With DFT-r2SCAN, we obtain for ZnZr3 (space group Pm-3n) a ΔH_f of -0.13 eV atom⁻¹. Calculations on SrH2S2 (space group P-3m1) with DFT-r2SCAN (remark: doubtful: it includes the strain energy of another functional's geometry) yield a ΔH_f of -1.08 eV atom⁻¹. With AM05, we obtain for Mn3MgSeTe3 (space group C2) a ΔH_f of -0.15 eV atom⁻¹. Calculations on AuScO3 (space group Cmmm) with DFT (LDA) (remark: doubtful: it includes the strain energy of another functional's geometry) yield a ΔH_f of -2.09 eV atom⁻¹.